Calculations on randomly placed Sb atoms on Si sites in TiSi2 (Fddd) (11.9 per 100 lattice sites, or 18% of the Si sites) with GGA-PBEsol yield a shortest distance from Sb to the nearest Sb of 2.75 Å, a shortest distance from Sb to the nearest Ti of 2.58 Å, a shortest distance from Sb to the nearest Si of 2.58 Å, a shortest distance from Ti to the nearest Ti of 3.10 Å, a shortest distance from Ti to the nearest Si of 2.49 Å and a shortest distance from Si to the nearest Si of 2.39 Å. Calculations on antimony atoms randomly occupying tantalum lattice sites in elemental tantalum (Im-3m, cubic) (N_defects/N_sites = 12.0/100) with GGA-PBEsol yield a shortest distance from Sb to the nearest Sb of 2.97 Å, a shortest distance from Sb to the nearest Ta of 2.74 Å and a shortest distance from Ta to the nearest Ta of 2.69 Å.